DFT-r2SCAN gives Ag4Sn3Se8 (R-3m) (-2.4% biaxial strain parallel to (11-20), zero out-of-plane strain) a mean distance to the nearest neighbour of 2.625 Å, a shortest distance from Sn to its first shell of neighbours of 2.699 Å and a longest distance from Sn to its first shell of neighbours of 2.730 Å.
DFT-r2SCAN predicts that In2Sc3Ga2N7 (I4mm) (on the lattice of Y2Sc3Ga2N7) has a mean distance to the nearest neighbour of 2.201 Å and a mean distance from the In site to its first shell of neighbours of 2.330 Å.